First-principles data

Ta4CuPtAl4 in Amm2 by HSE12 → DOS near EF (about ±0.2 eV) 0.403 states/eV per atom